Calculated properties

According to DD-PBE0 on HSE06 geometries, Ni on Ti's site in anatase TiO2 [I41/amd] (charge -2, spin 1, about D2d symmetry, nucleus: Ni with 6 O at 2.01 to 2.09 Å, part of the defect and with the most spin) has a net spin within the atom's Voronoi cell of 1.692 electrons. At the binary-encounter-Bethe (BEB) theory on G0W0 levels//ωB97X-D3(BJ) level, gaseous CrF3 (name: chromium trifluoride) (remark: not checked against measurements) shows a total electron-impact ionization cross section at 12 eV of 0.00337 Å², a total electron-impact ionization cross section at 15 eV of 0.141 Å², a total electron-impact ionization cross section at 20 eV of 1.21 Å², a total electron-impact ionization cross section at 30 eV of 3.26 Å², a total electron-impact ionization cross section at 50 eV of 5.43 Å² and a total electron-impact ionization cross section at 70 eV of 6.40 Å². According to HSE06 on r2SCAN geometries, an extra Ru atom in amorphous Zn2SiO4 (mean over cells' lowest sites) (remark: not checked against measurements; a learned potential made the glass) has a (+3/+2) charge transition level above the VBM of 1.97 eV. At the LAK on r2SCAN geometries level, an O atom (bonded to 3 In; 3.91 Å from the defect) (the lower in coupling of 2 such) at interstitial H (charge -1; as a hydroxyl; nearest metals In at 2.5 Å, In at 2.6 Å, In at 2.6 Å, In at 2.8 Å and In at 2.9 Å) in amorphous oxide of In and Zn in the atomic ratio 5:1 (remark: such values missed their lab check; a learned potential made the glass; it may ionize in a larger cell; metals trap two of the electrons, and in HSE06 such forms are almost never as stable as charge +1) shows a C_Q(¹⁷O) of 4.47 MHz. At the r2SCAN level, substitutional La on the Hf site (LaHf) in polar orthorhombic hafnium oxide [Pca2_1] (spin-polarized, total moment 3 μB at charge state +2 and 2 μB at charge state +1) (remark: the same atoms are lower as another defect; the spin is unsure; one charge would lose its carrier to a band; such values missed their lab check) shows an effective vibrational energy ħΩ of the charge +2 state along the +2/+1 configuration coordinate of 22 meV, a Franck–Condon relaxation energy in charge state +1 after a vertical transition from charge state +2 of 0.89 eV, a Huang–Rhys factor in charge state +1, starting from the geometry of charge state +2 of 24, an effective vibrational energy ħΩ of the charge +1 state along the +2/+1 configuration coordinate of 29 meV and an emission FWHM at 0 K for electron capture in charge state +2 of 0.41 eV. At the ωB97M-V/C-PCM//B3LYP-D4 level, Si–O bond cleavage in the zirconium silicate cluster model SiF3–OZr(OH)3 by F⁻ in aqueous solution (3 additional explicit waters, etchant concentration 1 mol/L, associative mechanism, alternative to the lowest-energy path located) (remark: this method missed its lab check; the metal has fewer neighbors than in many solids, so may react far more easily than its film; the metal may hold too few waters; forms with a further bridge, which can be much lower, were left out) shows a largest free energy barrier at 25 °C measured from the reactants or any preceding minimum of 54.1 kJ/mol. At the PW6B95-D3(BJ)//ωB97X-D3(BJ) level, the gas-phase reaction AlH(CH3)2 + CH3SH → AlH(CH3S)(CH3) + CH4 (remark: the same calculation in ωB97M-V missed its lab check on activation energies) shows an enthalpy barrier at 298 K with respect to the free reactants on the singlet potential energy surface of 7.9 kJ/mol. According to r2SCAN+rVV10, Au_3 cluster on the clean NiAl(110) surface (lowest-energy structure found, unreacted with the surface) (remark: this method missed its lab check) has a per-atom dissociation energy of the supported cluster into isolated adatoms of 0.08 eV, a single-atom removal energy, referenced to an isolated adatom on the surface of 0.17 eV, an energy per atom above the bulk-metal reference of 0.08 eV and an E_bind per atom, free-atom reference (positive = stable) of 3.74 eV. At the RPBE level, Ta_3 cluster on the clean RuO2(110) surface (most stable isomer identified, with any surface reaction) (remark: the same calculation in r2SCAN+rVV10 missed its lab check; an atom lies within the surface; it reacts with the surface, and a lower structure may well be missing; the slab's magnetism may be an artefact) shows a per-atom dissociation energy of the supported cluster into isolated adatoms of 0.00 eV. At the DD-PBE0 on HSE06 geometries level, a complex of substitutional Be on the Al site and substitutional Ca on the Al site (BeAl–CaAl) in wurtzite aluminum nitride [P6_3mc] (charge -1, spin 1/2, about C1 symmetry, nucleus: N with 4 Al at 1.86 to 1.90 Å, 2.82 Å from the atom with the most spin) shows a ¹⁴N isotropic hyperfine coupling constant of 2.12 MHz, a nitrogen-14 anisotropic hyperfine parameter (A∥ − a)/2 of 1.79 MHz, a ¹⁴N quadrupole coupling constant e²qQ/h of -0.20 MHz and a net spin within the atom's Voronoi cell of 0.029 electrons. According to RPBE//rev-vdW-DF2, the H-elimination step cyclo[C(CHCH3)CHCHCHCH]* → cyclo[C(CHCH2)CHCHCHCH]* + H* on an Rh(100) slab (remark: not checked against measurements) has a reaction energy for separately adsorbed reactants and products of -0.12 eV. At the HSE06 level, the Ga vacancy (VGa) in cubic gallium phosphide (spin-polarized, total moment 3 μB at charge state 0 and 2 μB at charge state -1) (remark: the spin is unsure) shows a (0/-1) charge transition level above the VBM of 0.52 eV and a (0/-1) charge transition level below the CBM of 1.74 eV.